cubic Cu [#225], P atom adsorption on the (111) surface, unreconstructed, with the A step (close-packed, with a square microfacet), on the vicinal (557) surface with terraces 12.4 Å wide, one P per 7.6 Å of step, with P at the step, in an hcp hollow, bonded to 1 Cu of the terrace and 2 Cu of the step's edge by DFT-PBEsol (remark: not checked against measurements; on a coarse k-mesh; may be a saddle) => energy above its best site at the step 0.87 eV
Ru [P63/mmc], adsorbed atomic Si on the (0001) surface, unreconstructed, with the A step (close-packed, with a square microfacet), on the vicinal (01-19) surface with terraces 10.5 Å wide on average, between A and B steps in turn, one Si per 8.1 Å of step, with Si at the step, in an hcp hollow, bonded to 1 Ru of the terrace and 2 Ru of the step's edge by DFT-PBEsol (remark: not checked against measurements; on a coarse k-mesh; may be a saddle) => energy above its best site at the step 1.37 eV